{"compound": "P4/mmm FeNi(101) on R-3 Y6WO12(10-11)", "method": "r²SCAN+rVV10", "remark": "this method failed a lab check: work of separation", "work of separation W_sep [J m-2]": 1.76}
{"compound": "HfTe3 (001)/GaTe (20-1) interface", "method": "r²SCAN+rVV10", "remark": "this method failed a lab check: work of separation", "work of separation W_sep [J m-2]": 0.258}
{"compound": "Pt2B (0001)/Au (111) interface, lattice match 2", "method": "r²SCAN+rVV10", "work of separation W_sep [J m-2]": 3.04, "minimum distance across the interface d_min [Å]": 2.66, "contact potential difference Φ(Pt2B) − Φ(Au) [eV]": 0.188}
{"compound": "NbIr (100)/InSe (0001) (P-6m2) interface", "method": "r²SCAN+rVV10", "remark": "this method failed a lab check: work of separation", "work of separation W_sep [J m-2]": 1.86}
{"compound": "AlN (11-20)/MgS (100) interface", "method": "r²SCAN+rVV10", "work of separation W_sep [J m-2]": 2.43, "minimum distance across the interface d_min [Å]": 2.09, "interfacial dipole energy [eV]": 0.541}
{"compound": "R3m MoS2(0001) on P63/mmc MoTe2(0001), fit 2", "method": "r²SCAN+rVV10", "work of separation W_sep [J m-2]": 0.318, "minimum distance across the interface d_min [Å]": 3.59, "interfacial dipole energy [eV]": 0.130}
{"compound": "Pm-3m HfIr3(110) on Pm-3m RbAu(110)", "method": "r²SCAN+rVV10", "remark": "this method failed a lab check: work of separation", "work of separation W_sep [J m-2]": 1.84}
{"compound": "Sr2Ge (001)/KH (100) interface", "method": "r²SCAN+rVV10", "work of separation W_sep [J m-2]": 0.372, "minimum distance across the interface d_min [Å]": 2.61, "interfacial dipole energy [eV]": 1.93}
{"compound": "Na (110)/AlInP2 (100) [zincblende (110)] interface", "method": "r²SCAN+rVV10", "remark": "this method failed a lab check: work of separation", "work of separation W_sep [J m-2]": 0.867}
{"compound": "Pmc21 AlGaN2(100) [wurtzite (11-20)] on P21/m TiS3(001)", "method": "r²SCAN+rVV10", "work of separation W_sep [J m-2]": 0.426, "minimum distance across the interface d_min [Å]": 2.68, "interfacial dipole energy [eV]": 0.487}
{"compound": "I41/amd Sn(101) on Pnma PtSi(101), fit 3", "method": "r²SCAN+rVV10", "work of separation W_sep [J m-2]": 1.81, "minimum distance across the interface d_min [Å]": 2.69, "contact potential difference Φ(Sn) − Φ(PtSi) [eV]": -1.04}
{"compound": "Sb (0001)/HoRh (110) interface", "method": "r²SCAN+rVV10", "work of separation W_sep [J m-2]": 1.65, "minimum distance across the interface d_min [Å]": 2.59, "contact potential difference Φ(Sb) − Φ(HoRh) [eV]": 0.536}
{"compound": "Pnma BiF3(010) on Pm-3m Na3OCl(100)", "method": "r²SCAN+rVV10", "work of separation W_sep [J m-2]": 1.47, "minimum distance across the interface d_min [Å]": 2.00, "interfacial dipole energy [eV]": 1.44}
{"compound": "Al (100)/AlP (100) interface, lattice match 2", "method": "r²SCAN+rVV10", "remark": "this method failed a lab check: work of separation", "work of separation W_sep [J m-2]": 1.49}
{"compound": "Au (001)/SrF2 (111) (fluorite structure) interface", "method": "r²SCAN+rVV10", "remark": "this method failed a lab check: a work of adhesion's change between two substrates", "work of separation W_sep [J m-2]": 0.450, "W_adh (upper limit 2 × metal surface energy) [J m-2]": 0.447, "contact angle (CA) [degrees]": 133}
{"compound": "F-43m GaSb(110) on P63/mmc BaAgSb(10-10)", "method": "r²SCAN+rVV10", "work of separation W_sep [J m-2]": 0.463, "minimum distance across the interface d_min [Å]": 2.54, "interfacial dipole energy [eV]": 0.629}
{"compound": "Ca (111)/CaF2 (111) (fluorite structure) interface", "method": "r²SCAN+rVV10", "remark": "this method failed a lab check: a work of adhesion's change between two substrates", "work of separation W_sep [J m-2]": 0.620, "W_adh (upper limit 2 × metal surface energy) [J m-2]": 0.623, "contact angle (CA) [degrees]": 83.8}
{"compound": "CuAl (10-1)/α-W (110) interface, lattice match 2", "method": "r²SCAN+rVV10", "work of separation W_sep [J m-2]": 4.23, "minimum distance across the interface d_min [Å]": 2.55, "contact potential difference Φ(CuAl) − Φ(W) [eV]": -0.544}
{"compound": "Sc2O2S (0001)/RbCl (100) interface", "method": "r²SCAN+rVV10", "work of separation W_sep [J m-2]": 0.273, "minimum distance across the interface d_min [Å]": 2.80, "interfacial dipole energy [eV]": 0.677}
{"compound": "Ca3BiN (110)/CuInSe2 (110) interface", "method": "r²SCAN+rVV10", "work of separation W_sep [J m-2]": 1.12, "minimum distance across the interface d_min [Å]": 2.16, "interfacial dipole energy [eV]": -3.13}
{"compound": "P63/mmc Zr(0001) on Fm-3m CaS(100)", "method": "r²SCAN+rVV10", "remark": "this method failed a lab check: work of separation", "work of separation W_sep [J m-2]": 1.17}
{"compound": "Fm-3m CaSe(100) on P63mc AlN(10-10)", "method": "r²SCAN+rVV10", "work of separation W_sep [J m-2]": 0.815, "minimum distance across the interface d_min [Å]": 2.42, "interfacial dipole energy [eV]": -0.850}
{"compound": "Ir (111)/NiAl (110) interface, lattice match 3", "method": "r²SCAN+rVV10", "work of separation W_sep [J m-2]": 4.48, "minimum distance across the interface d_min [Å]": 2.41, "contact potential difference Φ(Ir) − Φ(NiAl) [eV]": 0.710}
{"compound": "La4O4Se3 (100)/TlErS2 (0001) interface", "method": "r²SCAN+rVV10", "work of separation W_sep [J m-2]": 0.462, "minimum distance across the interface d_min [Å]": 3.12, "interfacial dipole energy [eV]": 0.433}